Computed values

1. SrPd2CuGa4 (R-3m, No. 166): DFT-r2SCAN unscreened Drude plasma energy 5.89 eV, minimum unscreened plasma energy over polarizations 3.15 eV, lowest bulk plasmon energy 13.27 eV, negative of the ratio of the real to the imaginary part of the permittivity at 633 nm 0.47, percentage of solar radiation absorbed by an opaque slab 34 %, T_lum (film thickness 10 nm) 33 %
2. LaPtAs (I41md, No. 109): DFT-r2SCAN unscreened Drude plasma energy 2.43 eV, minimum unscreened plasma energy over polarizations 1.65 eV, lowest bulk plasmon energy 13.37 eV, percentage of solar radiation absorbed by an opaque slab 56 %, T_lum (film thickness 10 nm) 32 %, width of the photon-energy range with hyperbolic dispersion 0.00 eV
3. Zr3IrGa5 (P-62m): DFT-r2SCAN unscreened Drude plasma energy 3.22 eV, minimum unscreened plasma energy over polarizations 2.98 eV, lowest bulk plasmon energy 16.43 eV, percentage of solar radiation absorbed by an opaque slab 49 %, T_lum (film thickness 10 nm) 18 %, width of the photon-energy range with hyperbolic dispersion 0.00 eV
4. Ca3Au9Zn2 (Immm): DFT-r2SCAN unscreened Drude plasma energy 4.98 eV, minimum unscreened plasma energy over polarizations 4.90 eV, negative of the ratio of the real to the imaginary part of the permittivity at 633 nm 0.86, percentage of solar radiation absorbed by an opaque slab 32 %, T_lum (film thickness 10 nm) 33 %, width of the photon-energy range with hyperbolic dispersion 0.00 eV
5. MgVRhIr (P4mm, No. 99): DFT-r2SCAN unscreened Drude plasma energy 5.33 eV, minimum unscreened plasma energy over polarizations 4.55 eV, lowest bulk plasmon energy 10.42 eV, percentage of solar radiation absorbed by an opaque slab 40 %, T_lum (film thickness 10 nm) 16 %, width of the photon-energy range with hyperbolic dispersion 0.00 eV
6. Sc3Mg2Pd3 (Immm, No. 71): DFT-r2SCAN unscreened Drude plasma energy 4.87 eV, minimum unscreened plasma energy over polarizations 4.37 eV, lowest bulk plasmon energy 11.03 eV, negative of the ratio of the real to the imaginary part of the permittivity at 633 nm 0.96, percentage of solar radiation absorbed by an opaque slab 35 %, T_lum (film thickness 10 nm) 49 %
7. MnPtSb (F-43m): DFT-r2SCAN unscreened Drude plasma energy 5.29 eV, lowest bulk plasmon energy 1.62 eV, spectral width of the transmission window above the plasmon 0.00 eV, percentage of solar radiation absorbed by an opaque slab 50 %, T_lum (film thickness 10 nm) 46 %, average imaginary part of the interband relative permittivity (800–2500 nm) 12
8. LaZn3Ge2 (C2/m): DFT-r2SCAN unscreened Drude plasma energy 3.93 eV, minimum unscreened plasma energy over polarizations 3.53 eV, lowest bulk plasmon energy 13.65 eV, negative of the ratio of the real to the imaginary part of the permittivity at 633 nm 0.01, percentage of solar radiation absorbed by an opaque slab 39 %, T_lum (film thickness 10 nm) 19 %
9. La4RuSn2 (C2/m): DFT-r2SCAN unscreened Drude plasma energy 2.36 eV, minimum unscreened plasma energy over polarizations 2.06 eV, lowest bulk plasmon energy 11.69 eV, percentage of solar radiation absorbed by an opaque slab 47 %, T_lum (film thickness 10 nm) 24 %, width of the photon-energy range with hyperbolic dispersion 0.00 eV
10. Zr3Co2AuAl3 (P-62m): DFT-r2SCAN unscreened Drude plasma energy 2.22 eV, minimum unscreened plasma energy over polarizations 0.60 eV, lowest bulk plasmon energy 16.10 eV, percentage of solar radiation absorbed by an opaque slab 42 %, T_lum (film thickness 10 nm) 16 %, width of the photon-energy range with hyperbolic dispersion 0.15 eV
11. ordered SnAs0.5P0.5 (R-3m, No. 166): DFT-r2SCAN unscreened Drude plasma energy 8.54 eV, minimum unscreened plasma energy over polarizations 8.45 eV, lowest bulk plasmon energy 16.24 eV, negative of the ratio of the real to the imaginary part of the permittivity at 633 nm 0.01, percentage of solar radiation absorbed by an opaque slab 27 %, T_lum (film thickness 10 nm) 8 %
12. Y2Ir3Al (R-3m, No. 166): DFT-r2SCAN unscreened Drude plasma energy 4.17 eV, minimum unscreened plasma energy over polarizations 3.38 eV, percentage of solar radiation absorbed by an opaque slab 41 %, T_lum (film thickness 10 nm) 22 %, average imaginary part of the interband relative permittivity (800–2500 nm) 36